Within B2GP-PLYP-D3(BJ)//ωB97X-D3(BJ), gaseous MoF3(NH2) (name: amidotrifluoromolybdenum) (remark: the singlet is spin-contaminated, so the true gap may differ much) is found to have an electronic energy difference (singlet minus triplet) of 0.24 eV.
Within RPBE//rev-vdW-DF2, the reaction AlH(CH3)2Cl* + CoCl* → AlH(CH3)Cl* + Co(CH3)Cl* on the Al/Co-terminated CoAl(110) surface (remark: the program warned about an electronic state; a lower minimum lies just before the saddle; only an estimate, as no saddle converged; further bonds break past the saddle) is found to have an activation barrier from reactants adsorbed at infinite separation of 0.97 eV.
Within rev-vdW-DF2, the reaction Rh(MeCp)(chd)* + O* → Rh(cyclo[C(CH2)CHCHCHCH])(chd)* + OH* on Rh(111) (chd: 1,3-cyclohexadiene) (remark: this method puts whole depositions too far uphill) is found to have a Δ_rE for separately adsorbed species of -1.95 eV.
splitting of SiI2CH3* into co-products CH3* and SiI2* on the (110) face of molybdenum was studied in harmonic transition-state theory on optB88-vdW//rev-vdW-DF2 (remark: the same calculation in rev-vdW-DF2 missed its lab check on barriers; a reactant or product has no intact minimum; further bonds break past the saddle), where its log10(k_f/s⁻¹) at 200 °C equals 1.9, its log10(k_f/s⁻¹) at 300 °C equals 3.7 and its log10(k_f/s⁻¹) at 400 °C equals 5.0.